Simulation summary

monoclinic ZrO2 in P21/c, interstitial O, charge -2, C1 symmetry / HSE06 at r²SCAN's lattice / ⟨d(O–Zr)⟩ (defect O, 2 neighbors, 72-site cell, 1 k-point) 2.113 Å